{"compound": "the reaction SiHCl* → SiCl* + H* on Ni/Si-terminated NiSi(111)", "method": "rev-vdW-DF2", "remark": "the saddle is mainly another motion than the bond's breaking", "Si-H distance in the transition state (breaking bond) [Å]": 1.50, "magnitude of the transition state's imaginary frequency (rigid slab) [cm-1]": 33, "net Bader charge on the adsorbate in the transition state [e]": -0.06, "zero-point correction to the forward barrier [eV]": -0.02}